Computed values

- HfIr [Pnma]: PBE ΔHf -0.91 eV per atom; vs experimental value: HfIr (phase not stated): formation enthalpy = -196.1 kJ/mol (crystal structure not reported)
- Bi2Br7Li7S3 [P3m1]: r²SCAN+D4 ΔHf -1.37 eV per atom
- BrLaO [R-3m]: r²SCAN+rVV10 ΔHf -3.21 eV per atom
- Rb3I2 [I4/m]: r²SCAN+rVV10 ΔHf -1.23 eV per atom
- CrH2Li [C2/m]: r2SCAN ΔHf -0.15 eV per atom
- BeSiTe3 [Pcca]: r²SCAN+rVV10 ΔHf -0.19 eV per atom
- wurtz-stannite AgCd2GaS4: PBE ΔHf -0.59 eV per atom
- Nb4I9Cl3 [P1]: r²SCAN+D4 ΔHf -0.86 eV per atom
- BiIRa2 [Fd-3m]: r²SCAN+rVV10 ΔHf -1.47 eV per atom
- Bi3ThO4F5 [P21/m]: r2SCAN ΔHf -2.66 eV per atom
- F6LiNiRh [P4_2nm]: PBE ΔHf -1.93 eV per atom
- AgBeP [P4/nmm]: r²SCAN+rVV10 ΔHf -0.07 eV per atom